Simulation summary

Cs3SbTe4 (space group P1) / r2SCAN+rVV10 / net moment 0.00 μB per atom
hexagonal AcSBr (space group P6<sub>3</sub>mc) / r2SCAN+rVV10 / volume 32.4 Å³ per atom
cadmium zeolitic imidazolate framework with fluorine in the 2,4,5-positions / PBE perturbation theory / refractive index 1.261
Ge, doped with 10^20.15 cm⁻³ Ga, grown at 600 °C / our DFT code (r2SCAN) / log10 of the holes per cm³ 20.15 / acceptor level 0.00847 eV / log10 of the solubility per cm³ 20.75 / supersaturation -0.419 eV
V5Pt (space group P-3m1), (11-20) surface / PBE / surface energy 2.53 J/m²
hexagonal Al6 La2 Nd1 (space group P6/mmm) / r2SCAN / density 4.28 g/cm³ / energy above competing phases 34 meV/atom / states at Fermi level 0.49 per eV per atom
Ni3Si5As (space group Imm2) / r2SCAN / density 5.28 g/cm³ / energy above competing phases 111 meV/atom / cohesive energy 4.71 eV/atom / states at Fermi level 0.30 per eV per atom
monoclinic ZrTiTe<sub>4</sub> (space group P2/m) / r2SCAN+rVV10 / density 6.18 g/cm³ / energy above competing phases 15 meV/atom / cohesive energy 4.41 eV/atom / states at Fermi level 0.33 per eV per atom
SV (q = 0) in 3C-SiC with one back Ge and strain components (−1%, −1%, +1%) / VASP (PBE) / zero-field splitting D 1678 MHz / rhombic splitting E 99.9 MHz
BaTa2O6 (space group P-31m) / DD-r2SCANH with spin-orbit coupling / calculated band gap 7.19 eV [lab value: BaTa2O6 (orthorhombic): band gap 4.1 eV]
tetragonal Cs<sub>3</sub>W<sub>2</sub>Co<sub>4</sub>As<sub>6</sub> (space group I4/mmm) / r2SCAN / density 7.09 g/cm³ / energy above competing phases 29 meV/atom / cohesive energy 3.94 eV/atom / states at Fermi level 0.31 per eV per atom
tetragonal Ag<sub>2</sub>WS<sub>4</sub>(0 0 1) surface (space group I-42m) / r2SCAN+rVV10 / ionization potential 5.82 eV
rhombohedral SnGeO<sub>3</sub> (space group R-3) / G0W0 with the Bethe-Salpeter equation (from r2SCAN) / energy of the lowest direct exciton by G0W0 and the Bethe-Salpeter equation 4.40 eV / calculated binding energy of the exciton that the optical gap counts 0.35 eV
orthorhombic Ta<sub>2</sub>O<sub>3</sub>F<sub>4</sub>(1 0 0) surface (space group Cmcm) / r2SCAN+rVV10 / ionization potential 9.74 eV
trigonal BaY<sub>2</sub>Au<sub>3</sub>Ge<sub>3</sub>(0001) surface (space group P-3m1), another cut / PBE (remark: perhaps lowered by a distortion) / surface energy 0.69 J/m²
niobium-doped WSe<sub>2</sub> with a dopant concentration of 10^19.83 cm⁻³, annealed at 425 °C after growth at 900 °C, an anion share of 0.3 and a hydrogen partial pressure of 10^−3.5 bar / our DFT code (r2SCAN) (remark: an upper limit) / log10 of the compensating charge per cm³ 12
hexagonal PdBi(10-12) surface (space group P6<sub>3</sub>/mmc) / PBE / surface energy 0.68 J/m²
orthorhombic Ba<sub>5</sub>Nb<sub>2</sub>O<sub>10</sub> (space group Cmc2<sub>1</sub>) / r2SCAN / calculated band gap 3.20 eV
tetragonal NiIn<sub>2</sub> (space group P4/mmm) / r2SCAN / net moment 0.00 μB per atom
SnSe:Na (N_Na = 10^18.85 cm⁻³, T<sub>growth</sub> = 300 °C, anion share = 1) / HSE (33% exact exchange) defect energies in mass action / log10 of the holes per cm³ 18.85 / log10 of the compensating charge per cm³ 13.42 / supersaturation 0.0206 eV
tetragonal Cs<sub>2</sub>ZnO<sub>2</sub> (space group I4/mmm) / r2SCAN+rVV10 / energy of formation -1.45 eV per atom
Si: the Si(001) surface with 1 Ge, 1 O, 1 Si and 3 H added, structure c1d3f7 / r2SCAN / energy from the start -4.53 eV
rhombohedral La<sub>2</sub>CoAlO<sub>6</sub> (space group R-3) / r2SCAN+U / density 6.99 g/cm³ / energy above competing phases -1 meV/atom
tetragonal La<sub>4</sub>In (space group I4/m) / r2SCAN+rVV10 / energy of formation -0.30 eV per atom
monoclinic KHgSbS<sub>3</sub> (space group C2/c) / r2SCAN+rVV10 / density 4.80 g/cm³ / energy above competing phases 1 meV/atom / cohesive energy 2.94 eV/atom
orthorhombic InSbO<sub>4</sub> (space group Cmmm) / r2SCAN+rVV10 / density 6.81 g/cm³ / energy above competing phases 25 meV/atom / cohesive energy 4.57 eV/atom [lab value: InSbO4 (tetragonal, P42/mnm): density 6.89 g/cm³ (calculated from lattice parameters)]
hexagonal Bi<sub>2</sub>Ge<sub>6</sub>O<sub>15</sub> (space group P6<sub>3</sub>/m) / r2SCAN / energy of formation -1.67 eV per atom
YInF6 (space group Pmn21) / HSE06 / calculated band gap 7.13 eV
cubic CrBe<sub>3</sub>(1 1 0) surface (space group Pm-3m), no spin / PBE / surface energy 3.53 J/m²
0.6-µm-thick Al<sub>3</sub>InP<sub>4</sub> layer doped at 1 × 10¹⁵ cm⁻³ / golden-rule ionisation rates on PBE orbitals with energies matched to HSE06 / electrons' ionisation threshold 3.80 eV
cubic PtZn(1 1 0) surface (space group Pm-3m) / PBE / work function 4.98 eV
H|Si2|H with 16.3×10¹² electrons per cm² / our DFT code (LDA, charged gate) / Stark shift of the gap -5 meV / gate voltage 2.03 V / capacitance-equivalent thickness 1.64 nm